We ran r2SCAN on the TcMoHf (211) surface in Imma and found that its work function is 4.03 eV.